{"formula": "intermetallic SrLaGa₄", "sg": "P6/mmm", "xc": "r²SCAN", "permittivity at 633 nm (ε1)": 1.3, "permittivity at 633 nm (ε2)": 16}
{"formula": "intermetallic ReGa₄", "sg": "Im-3m", "xc": "r²SCAN", "permittivity at 633 nm (ε1)": 11, "permittivity at 633 nm (ε2)": 0.57}
{"formula": "Fe₂CoCuN (iron cobalt copper nitride)", "sg": "P4/mmm", "xc": "r²SCAN", "permittivity at 633 nm (ε1)": 2.9, "permittivity at 633 nm (ε2)": 16}
{"formula": "intermetallic Ca₆Ga₅", "sg": "Immm", "xc": "r²SCAN", "permittivity at 633 nm (ε1)": -7.2, "permittivity at 633 nm (ε2)": 8.5}
{"formula": "intermetallic HfCuSn", "sg": "P6₃mc", "xc": "r²SCAN", "permittivity at 633 nm (ε1)": 4.1, "permittivity at 633 nm (ε2)": 18}
{"formula": "intermetallic SrCa₂Mg₉", "sg": "R-3m", "xc": "r²SCAN", "permittivity at 633 nm (ε1)": -13, "permittivity at 633 nm (ε2)": 10}
{"formula": "Zr₂TaSe₆ (zirconium tantalum selenide)", "sg": "C2/m", "xc": "r2SCAN+rVV10", "permittivity at 633 nm (ε1)": 3.1, "permittivity at 633 nm (ε2)": 16}
{"formula": "intermetallic NbGa₂Al", "sg": "I-4m2", "xc": "r²SCAN", "permittivity at 633 nm (ε1)": 21, "permittivity at 633 nm (ε2)": 27}
{"formula": "Zn4Ga2Al3", "sg": "P3m1", "xc": "r²SCAN", "permittivity at 633 nm (ε1)": -54, "permittivity at 633 nm (ε2)": 15}
{"formula": "intermetallic MgZn₄Al", "sg": "Immm", "xc": "r²SCAN", "permittivity at 633 nm (ε1)": -32, "permittivity at 633 nm (ε2)": 30}
{"formula": "Sr₂Ni₄InAs₃ (strontium nickel indium arsenide)", "sg": "P-4m2", "xc": "r²SCAN", "permittivity at 633 nm (ε1)": -4.4, "permittivity at 633 nm (ε2)": 11}
{"formula": "intermetallic CePd₂Ga₃", "sg": "P6/mmm", "xc": "r²SCAN", "permittivity at 633 nm (ε1)": -5.3, "permittivity at 633 nm (ε2)": 14}